When AuNi4Sc5 (space group P4/mmm, no. 123) is calculated with DFT-r2SCAN, the Im ε_inter at ħω = 3 eV is 11 and the Im ε_inter at ħω = 5 eV is 10. We ran r²SCAN+rVV10 on Sn5Tl4Sb8Se24 (space group C2/m, no. 12) and found that its Im ε_inter at ħω = 3 eV is 20 and its Im ε_inter at ħω = 5 eV is 9.1. When Sr2Au3Ga (space group Fmmm) is calculated with DFT-r2SCAN, the Im ε_inter at ħω = 0.5 eV is 58, the Im ε_inter at ħω = 0.75 eV is 27, the Im ε_inter at ħω = 1 eV is 19, the Im ε_inter at ħω = 1.25 eV is 12, the Im ε_inter at ħω = 1.5 eV is 13 and the Im ε_inter at ħω = 2 eV is 13. We ran DFT-r2SCAN on La3Ni2PtZn3 (space group P-62m) and found that its Im ε_inter at ħω = 3 eV is 11 and its Im ε_inter at ħω = 5 eV is 7.7. We ran DFT-r2SCAN on YScNiCu (space group F-43m) and found that its Im ε_inter at ħω = 3 eV is 6.4 and its Im ε_inter at ħω = 5 eV is 6.3. When Pd4SrP2 (space group P42/mnm, no. 136) is calculated with DFT-r2SCAN, the Im ε_inter at ħω = 0.5 eV is 62, the Im ε_inter at ħω = 0.75 eV is 62, the Im ε_inter at ħω = 1 eV is 33, the Im ε_inter at ħω = 1.25 eV is 28, the Im ε_inter at ħω = 1.5 eV is 19 and the Im ε_inter at ħω = 2 eV is 11. We ran DFT-r2SCAN on Sn5Na (space group P-421m, no. 113) and found that its Im ε_inter at ħω = 3 eV is 20 and its Im ε_inter at ħω = 5 eV is 5.8. We ran r²SCAN+rVV10 on Bi4Ca12N3S (space group Im-3m, no. 229) and found that its Im ε_inter at ħω = 3 eV is 9.6 and its Im ε_inter at ħω = 5 eV is 6.9. When CaIrZnSi2 (space group I-4m2) is calculated with DFT-r2SCAN, the Im ε_inter at ħω = 0.5 eV is 57, the Im ε_inter at ħω = 0.75 eV is 39, the Im ε_inter at ħω = 1 eV is 31, the Im ε_inter at ħω = 1.25 eV is 24, the Im ε_inter at ħω = 1.5 eV is 17 and the Im ε_inter at ħω = 2 eV is 9.7. We ran DFT-r2SCAN on Al2RhY (space group Cmcm, no. 63) and found that its Im ε_inter at ħω = 0.5 eV is 51, its Im ε_inter at ħω = 0.75 eV is 41, its Im ε_inter at ħω = 1 eV is 25, its Im ε_inter at ħω = 1.25 eV is 22, its Im ε_inter at ħω = 1.5 eV is 20 and its Im ε_inter at ħω = 2 eV is 16. We ran DFT-r2SCAN on PbRu4Sc5 (space group P4/mmm, no. 123) and found that its Im ε_inter at ħω = 3 eV is 16 and its Im ε_inter at ħω = 5 eV is 11. We ran DFT-r2SCAN on Zn4PdY (space group F-43m, no. 216) and found that its Im ε_inter at ħω = 0.5 eV is 48, its Im ε_inter at ħω = 0.75 eV is 15, its Im ε_inter at ħω = 1 eV is 20, its Im ε_inter at ħω = 1.25 eV is 28, its Im ε_inter at ħω = 1.5 eV is 30 and its Im ε_inter at ħω = 2 eV is 40.